{"compound": "amorphous SiO2 with 4.1 OH per nm²", "system": "band of the C-H stretch of CH3 bonded to N (2 modes per cell) at the reacting site before the step O-H* + O-SiMe2(NMe2)* → (O)2SiMe2* + HNMe2 (earlier: SiMe2(NMe2)2 binds at O-H and loses NMe2 as HNMe2), 1.5 nm² cell", "method": "PBEsol", "remark": "not checked against measurements; one small patch, and a learned potential made the glass", "IR intensity per cell with the field normal to the surface [km/mol]": 4.0}
{"compound": "anatase polymorph of TiO2 with 1 O-site vacancy and substitution of 1 Ti by Mg per 8 formula units", "system": "most stable arrangement identified, unstressed, Cm (No. 8), ideal anatase frame with a ≤ b, mechanically clamped monodomain at 0 K", "method": "LDA", "remark": "the same calculation in r2SCAN+rVV10 missed its lab check; the anatase cell is probably only metastable; the cell is polar, so this may be a frozen ferroelectric's response", "ΔD/(ε_0 ΔE) along b between E = ±1 MV/cm": 61.7, "b-axis induced polarization at E = 1 MV/cm (stiffer bias polarity) [μC cm⁻²]": 4.76, "energy stored per unit volume in a 1 MV/cm field along the stiffer of the ±b directions [J/cm³]": 2.10, "P(1 MV/cm) − P(0) along the softer sense of b [μC cm⁻²]": 5.99, "energy-storage density W at E = 1 MV/cm (E ∥ b, softer polarity) [J/cm³]": 2.66}
{"compound": "freestanding (100)-oriented nonpolar Pbcn HfO2 thin film with a thickness of 4 cation layers", "system": "indexing cell: 4.9 × 5.7 × 5.2 Å, adsorbates: none", "method": "one-shot HSE06 on r²SCAN+rVV10 orbitals and geometries", "remark": "this method missed its lab check; the k-mesh can miss a band edge", "IP (bulk VBM, average of both sides) [eV]": 8.89}
{"compound": "hydrogen-passivated silicon (001) surface with 2×1 periodicity", "system": "reaction H* + H* → H2(g) (recombinative desorption) at neighbouring atoms of two dimers in one row (Si-H and Ge-H), A = 2.36 nm² per surface cell", "method": "RPBE//r²SCAN+rVV10", "remark": "r2SCAN+rVV10 missed its lab check on barriers", "forward reaction barrier, E_a,fwd [eV]": 1.76, "E_b,rev referenced to the adsorbed products [eV]": 0.00, "energetic span of the reaction path, desorption included (largest rise from any state to a later one) [eV]": 1.76}
{"compound": "one Hf atom on free-standing graphene with a single C vacancy whose 3 rim atoms are replaced by N", "system": "where it lands", "method": "r²SCAN+rVV10", "Bader effective charge of Hf, positive for electron loss [e]": 1.58, "shortest Hf-N distance [angstrom]": 2.01}
{"compound": "reactant complex of the gas-phase reaction Si(CH3)3(NHSi(CH3)3) + Si(OH)2(OSiH3)2 → Si(CH3)3(OSi(OH)(OSiH3)2) + Si(CH3)3(NH2)", "system": "singlet; second reactant: a molecular model of a geminal silanol; surface modeled: silica", "method": "PW6B95-D3(BJ)//ωB97X-D3(BJ)", "remark": "not checked against measurements", "enthalpy change from the free reactants at 298 K [kJ/mol]": -39.7}
{"compound": "NH2 overlayer on tetragonal MoSi2(110) (mixed Mo/Si termination)", "system": "in-plane cell area 1.25 nm²", "method": "RPBE//rev-vdW-DF2", "remark": "not checked against measurements; the surface itself rearranges; at best metastable in rev-vdW-DF2", "E_f per adsorbate at 15.2 nm⁻² (average, referenced to NH3(g) and H2(g)) [eV]": 0.71}
{"compound": "monoclinic (P21/c) ZrO2 with Al on 3.12% of the cation sites, Gd on 3.12% of the cation sites and compensating vacancies on 1.56% of the O sites", "system": "stress-free, one quasi-random Zr30AlGdO63 cell", "method": "LDA", "remark": "not checked against measurements", "shortest pseudocubic lattice parameter [angstrom]": 5.096, "median of the three pseudocubic lattice parameters [angstrom]": 5.174, "long-axis lattice parameter of the pseudocubic cell [angstrom]": 5.231}
{"compound": "a-GaZnO (Ga:Zn = 2:1)", "system": "Ga atom (bonded to 4 O; 2.17 Å from the defect) at an O vacancy (charge +2; the missing O was bonded to 3 Ga; nearest metals Ga at 2.2 Å, Ga at 2.2 Å, Ga at 2.8 Å, Ga at 3.3 Å and Zn at 3.4 Å)", "method": "LAK on r²SCAN geometries", "remark": "such values missed their lab check; a learned potential made the glass; includes a lasting rearrangement of the glass", "gallium-71 quadrupolar coupling C_Q [MHz]": -19.9}
{"compound": "gas-phase reaction Ca(NMe2)2 → Ca(NMe2) + NMe2", "method": "a collision-limit estimate on PBE0-D3(BJ)", "remark": "not checked against measurements", "upper limit of log10 k∞ (k∞ in s⁻¹) at 200 °C": -8.2, "upper limit of log10 k∞ (k∞ in s⁻¹) at 300 °C": -3.5, "upper limit of log10 k∞ (k∞ in s⁻¹) at 400 °C": -0.1}
{"compound": "Si36N22C28H54 model of a-SiCN:H at 39 at% H", "system": "reaction Si-H + H2O → Si-OH + H2 of one molecule with one Si-H bond, at one 1.48 Å bond picked for a low product, with the attacked Si bonded to 2 H, 1 N and 1 C, and the leaving H to 1 Si", "method": "rev-vdW-DF2 on r²SCAN+rVV10 geometries", "remark": "barely checked against measurements; the glass is a bond-switching model; probably about 0.2 eV too low, to judge by coupled cluster on molecules", "E_TS (vs. free gas + empty glass) [eV]": 1.25, "energy barrier relative to the most stable pre-reaction complex at the bond [eV]": 1.60}
{"compound": "amorphous indium zinc oxide (2:1 In:Zn) with one O replaced by F", "system": "on O site, pre-defect bond distances to Zn/In/In = 1.90/2.05/2.08 Å", "method": "HSE06", "remark": "a learned potential made the glass; not checked against measurements; one site in one model; the ion has left its site, so it's more like an interstitial near a neutral vacancy; includes a lasting rearrangement of the glass", "trap depth E_c − E_t (+1/-1) [eV]": -0.91}
{"compound": "TiSi", "space_group": "Pnma", "system": "O trapped at a vacancy of Ti, O next to 1 Si and 2 Ti, including the vacancy's formation, O taken from H2O with release of H2, removed Ti referred to the pure element", "method": "r²SCAN+rVV10 on rescaled r²SCAN geometries", "remark": "not checked against measurements", "solution energy without ZPE correction [eV]": 3.56, "solution energy including r2SCAN zero-point energy [eV]": 3.33}
{"compound": "dissociation of Al(CH3CH(CH3)O)I2* into AlI2* and CH3CH(CH3)O* on Al-terminated γ-TiAl(110)", "method": "r²SCAN+rVV10//rev-vdW-DF2", "remark": "this method puts whole depositions too far uphill; the slab's lower magnetic state isn't used", "reaction energy for separately adsorbed reactants and products [eV]": 0.39}
{"compound": "amorphous InGaZnO4 with 6.9 OH per nm²", "system": "surface Ga atom (bonded to 5 O; 1.4 Å below the adsorbate-free surface's top heavy atom) beside intact adsorbed Si2Cl6, coverage 0.86 per nm²", "method": "r²SCAN ΔSCF on r²SCAN+rVV10 geometries", "remark": "its lab check passed, but had no case like this; one small patch, and a learned potential made the glass; the surface is metastable, as it has a lower form; its calibration, in a metal, may not carry over; at best metastable, as a reacted form is lower; a bond of the surface opens", "Ga 2p3/2 XPS peak position on a binding-energy scale zeroed at the adsorbate-free surface's vacuum level and calibrated with one measured line [eV]": 1121.53}
{"compound": "chlorinated rutile TiO2(110) surface with 2.6 terminal and 2.6 bridging Cl atoms per nm²", "system": "etch step *TiCl + HCl(g) → *TiCl-Cl + H (on 1 O) (HCl splitting its H-Cl bond), surface area of 1.15 nm² per cell", "method": "r²SCAN+rVV10", "remark": "includes the strain of a crowded layer; sensitive to the slab's thickness; the saddle covers only a later part of the step", "zero-point correction to the activation barrier from the adsorbed state [eV]": 0.01, "difference in zero-point vibrational energy between the transition state and the separated reactants [eV]": 0.04}
{"compound": "gas-phase reaction Hf(CH3)2Cp2 + cyclo[CH2SiH2CH2SiH2] → Hf(CH2SiH2CH2SiH2CH3)(CH3)Cp2", "system": "second reactant: a molecular model of a carbosilane ring of two Si; surface modeled: a low-k organosilicate", "method": "ωB97X-D3(BJ)", "remark": "another of the model's groups binds in the highest saddle, which may lie too low", "S(TS) − S(separated reactants) at 298 K and 1 bar on the singlet spin surface [J/(mol K)]": -226.6, "zero-point energy of the singlet transition state relative to the separated reactants [kJ/mol]": 19.0}
{"compound": "gas-phase dissociation GaMeEt → GaMe + C2H5", "method": "ωB97M-V//ωB97X-D3(BJ)", "remark": "not checked against measurements", "bond dissociation energy D_0 [eV]": 1.15}
{"compound": "NCO⁻ + Ga DEA channel of gaseous Ga(NCO)", "method": "r²SCAN-D4//ωB97X-D3(BJ)", "remark": "not checked against measurements", "thermodynamic threshold energy at 0 K [eV]": 1.22}
{"compound": "a-In–Ga–Zn–O with cation ratio In:Ga:Zn = 5:1:3", "system": "O atom (bonded to 3 In and 1 Zn; 3.82 Å from the defect) at an O vacancy holding one H (charge +1; as H on metal; the missing O was bonded to 2 In, 1 Ga and 1 Zn; nearest metals Ga at 2.0 Å, In at 2.3 Å, In at 2.5 Å, Zn at 2.5 Å and In at 3.4 Å)", "method": "LAK on r²SCAN geometries", "remark": "such values missed their lab check; a learned potential made the glass", "¹⁷O C_Q [MHz]": 3.54}
{"compound": "wurtzite-structure AlN containing 16.7 at.% calcium and 16.7 at.% silicon relative to total cations", "system": "(0001) thin film under 0% biaxial strain, one quasirandom Al32Ca8Si8N48 supercell", "method": "PBEsol", "remark": "not checked against measurements", "static relative permittivity ε_r normal to c at constant strain": 9.70, "static relative permittivity ε_r along c at constant strain": 11.50}
{"compound": "free pair of neutral sodium and aluminum atoms", "system": "lowest state identified, negative values mean the aluminum end is negative", "method": "scalar-relativistic r²SCAN", "dipole at 0.35 Å internuclear separation [D]": -1.88, "dipole at 0.4 Å internuclear separation [D]": -1.98, "dipole at 0.45 Å internuclear separation [D]": -2.01, "dipole at 0.5 Å internuclear separation [D]": -2.04, "dipole at 0.6 Å internuclear separation [D]": -0.72, "dipole at 0.7 Å internuclear separation [D]": -2.12}
{"compound": "gaseous Ru(CO)(NH3)", "system": "name: ammine(carbonyl)ruthenium", "method": "ωB97X-D3(BJ)", "Ru–C distance [angstrom]": 1.827, "Ru–N distance [angstrom]": 2.240, "∠C–Ru–N [deg]": 179}
{"compound": "Cu(111) with Ta in a quarter of its top layer", "method": "PBEsol", "remark": "the added element's arrangement is assumed", "workfunction [eV]": 4.49}
{"compound": "S adatom on free-standing monolayer 2H-MoTe2", "method": "rev-vdW-DF2", "most stable charge state for E_F at midgap [e]": 0.00}
{"compound": "pristine rhodium (111) substrate", "system": "O atom (bonded to H and C, and to Rh of the surface) of intact adsorbed EtOH, adsorbed at a surface density of 1.01 × 10¹⁴ per cm²", "method": "r²SCAN ΔSCF on r²SCAN+rVV10 geometries", "remark": "not checked against measurements", "core-level O 1s binding-energy shift (relative to O bonded to H and C in gaseous EtOH, after adding the adsorbate-free surface's work function) [eV]": -0.88, "initial-state part of the O 1s shift (relative to O bonded to H and C in gaseous EtOH, after adding the adsorbate-free surface's work function) [eV]": 2.44, "final-state (screening) part of the O 1s shift (relative to O bonded to H and C in gaseous EtOH, after adding the adsorbate-free surface's work function) [eV]": -3.32}
{"compound": "Cu4 Sn4 Y3", "space_group": "Immm, orthorhombic", "system": "structure optimized with r2SCAN, axes chosen so that c > b > a", "method": "HSE06", "ρ₀λ product along a (constant mean free path approximation) [×10⁻¹⁶ Ω m²]": 24.0, "product of bulk resistivity and electron mean free path for current along b, with constant mean free path [×10⁻¹⁶ Ω m²]": 37.0, "(ρ₀λ)_c, constant mean free path [×10⁻¹⁶ Ω m²]": 48.5, "constant-mean-free-path ρλ (harmonic mean over the three principal axes) [×10⁻¹⁶ Ω m²]": 33.6}
{"compound": "amorphous Si3N4 with 4.3 NH2 and 4.3 NH per 100 Å² of surface", "system": "reaction [C2F3O2]* + MoCl5 → Cl* + [C2F3O2]MoCl4 at a full inhibitor layer of CF3COOH (bound by CF3COOH + NH2* → C2O2F3* + NH3; 3.4 per nm²), surface cell area 1.16 nm², p = 10 Pa", "method": "transition-state theory on rev-vdW-DF2//r²SCAN+rVV10", "remark": "not checked against measurements; its edge-sharing tetrahedra may be unusually reactive; one patch of a glass that a learned potential made; the slab has a lower form; with estimated vibrations", "log10 of the net rate per site in s⁻¹ at 250 °C, ignoring competing reactions": -17.0, "log10 of the net rate per site in s⁻¹ at 400 °C, ignoring competing reactions": -13.7, "log10 of the net rate per site in s⁻¹ at 550 °C, ignoring competing reactions": -11.5}
{"compound": "N dangling bond (backed by two Ga and one Al) with O in place of the N near the interface of Al2O3 on Al0.25Ga0.75N(0001)", "system": "1.3 Å deep in Al0.25Ga0.75N, interface 2, N-face (000-1) Al0.25Ga0.75N/Al2O3", "method": "r2SCAN", "remark": "one site in one model; shallow levels aren't counted", "stable charge state for E_F from E_V to E_C in Al0.25Ga0.75N [e]": 0.00}
{"compound": "H-doped (11-24)[1-100] symmetric tilt GB in hcp Ru", "system": "Γ = 1/0.65 atoms/nm²", "method": "r2SCAN", "remark": "only its sign was checked against measurements; the host has moments that may be an artifact", "change in ideal work of separation per segregant atom, Rice-Wang thermodynamic model, segregant at its most favourable site on either fracture surface (negative if embrittling) [eV]": -0.52, "solute-induced change in work of separation, with the solute at its most stable site on either fracture surface [J/m2]": -0.13}
{"compound": "amorphous Ga-Zn oxide (Ga:Zn = 1:2)", "system": "Ga atom (neighbours O at 1.89, 1.90, 1.91, 1.96 and 2.12 Å; nearest metal Zn at 2.83 Å), defect-free, quenched sample 1", "method": "HSE06 ΔSCF on r²SCAN geometries", "remark": "not checked against measurements; a learned potential made the glass", "Ga 2p BE shift vs. mean Ga BE of the defect-free film [eV]": 0.13}
{"compound": "a-In–Ga–Zn–O with cation ratio In:Ga:Zn = 3:1:1", "system": "O atom (bonded to 1 In, 1 Ga and 1 Zn; 3.86 Å from the defect) at interstitial H (charge -1; as a hydroxyl; nearest metals Ga at 2.4 Å, Zn at 2.7 Å, Ga at 2.8 Å, Zn at 2.8 Å and Zn at 3.0 Å)", "method": "r2SCAN", "remark": "such values missed their lab check; a learned potential made the glass; it may ionize in a larger cell; metals trap two of the electrons, and in HSE06 such forms are almost never as stable as charge +1; includes a lasting rearrangement of the glass", "¹⁷O C_Q [MHz]": 3.89, "η (EFG)": 0.57}